First-principles data

Task: estimate the r²SCAN on HSE06 geometries result for Y on Si's site in β-Si3N4 in P63/m (charge +1, spin 1, about Cs symmetry, nucleus: N with 2 Si at 1.68 Å and 1 Y at 2.20 Å, 3.0 Å from the atom with the most spin) (remark: in a test radical the isotropic part was over 25% off the all-electron value).
Answer: isotropic hyperfine parameter A_iso of ¹⁴N 4.38 MHz and b(¹⁴N) in A∥ = a + 2b 1.06 MHz